Calculated properties

linear response in r²SCAN run on BaZnIn3 (I4mm) finished: electron-phonon mass enhancement parameter λ at the r2SCAN level = 0.43
G₀W₀@r²SCAN (with r²SCAN's spin-orbit coupling added) run on TlLuTe2 (R-3m) finished: minimum vertical band gap from one-shot GW with spin-orbit coupling = 2.26 eV, calculated Eg,dir − Eg (G0W0+SOC) = 0.98 eV